DFT results

Calculations on Ta_Al in α-Al2O3 [R-3c] (charge -3, spin 1/2, about C1 symmetry, nucleus: O with 3 Al at 1.80 to 2.10 Å and 1 Ta at 2.15 Å, 2.15 Å from the atom with the most spin) with HSE06 (remark: this charge is never the stable one) yield a principal component of A(¹⁷O) with the smallest absolute value of -8.50 MHz, an oxygen-17 hyperfine interaction tensor eigenvalue with the middle absolute value of -9.53 MHz, a ¹⁷O A-tensor eigenvalue of largest magnitude of -28.8 MHz and a core spin-polarisation contribution to A_iso(¹⁷O) of 4.38 MHz.

With HSE06, we obtain for Os_Hf in monoclinic HfO2 [P21/c] (charge +2, spin 1, about C1 symmetry, nucleus: O with 1 Os at 1.93 Å and 2 Hf at 2.17 to 2.19 Å, 1.93 Å from the atom with the most spin) a principal component of A(¹⁷O) with the smallest absolute value of -1.18 MHz, an oxygen-17 hyperfine interaction tensor eigenvalue with the middle absolute value of 9.57 MHz, a ¹⁷O A-tensor eigenvalue of largest magnitude of -28.7 MHz and a core spin-polarisation contribution to A_iso(¹⁷O) of 11.5 MHz.